Calculated properties

| Crystal | Space group | Case | Method | N(E) within ~0.2 eV of EF [states/eV per atom] |
|---|---|---|---|---|
| Hf2 Ta1 Y1 | Pmm2 | -2.4% equibiaxial strain in (001) | DFT-LDA | 1.133 |